Computed values

aqueous [Fe(C3H2O4)(H2O)4]⁺ ion, octahedral, sextet, ligand bound by 2 carboxyl O; ligand, in any protonation state: malonate | B3LYP-D4/C-PCM with 12 explicit outer waters | average Fe–O bond distance for coordinated carboxy groups 1.962 angstrom | mean bond length ⟨Fe–O_w⟩ 2.070 angstrom | hydrogen-bond number N_HB (donor: solute, acceptor: outer waters) 8 | number of HOH···solute hydrogen bonds from the outer waters 3
dication [Fe(C6H4NO2)(H2O)4]²⁺ in water, octahedral, sextet, ligand bound by 1 carboxyl O and 1 ring N; ligand, in any protonation state: picolinate | B3LYP-D4/C-PCM with 12 explicit outer waters | average Fe–O bond distance for coordinated carboxy groups 1.970 angstrom | average distance between Fe and the coordinating ring N of the ligand 2.157 angstrom | mean bond length ⟨Fe–O_w⟩ 2.045 angstrom | hydrogen-bond number N_HB (donor: solute, acceptor: outer waters) 8 | number of HOH···solute hydrogen bonds from the outer waters 2
aqueous [Fe(C2H2O2S)(H2O)4]⁺ ion, octahedral, sextet, ligand bound by 1 carboxyl O and 1 thiol S; ligand, in any protonation state: thioglycolate | B3LYP-D4/C-PCM with 12 explicit outer waters (remark: a ligand is largely a radical, so the oxidation state is only formal) | average Fe–O bond distance for coordinated carboxy groups 2.000 angstrom | mean bond length from Fe to the ligand's thiol S 2.363 Å | mean bond length ⟨Fe–O_w⟩ 2.088 angstrom | hydrogen-bond number N_HB (donor: solute, acceptor: outer waters) 8 | number of HOH···solute hydrogen bonds from the outer waters 3
dication [Fe(CHO2)(H2O)5]²⁺ in water, octahedral, sextet, ligand bound by 1 carboxyl O; ligand, in any protonation state: formate | B3LYP-D4/C-PCM with 12 explicit outer waters | average Fe–O bond distance for coordinated carboxy groups 2.004 angstrom | mean bond length ⟨Fe–O_w⟩ 2.040 angstrom | hydrogen-bond number N_HB (donor: solute, acceptor: outer waters) 9 | number of HOH···solute hydrogen bonds from the outer waters 1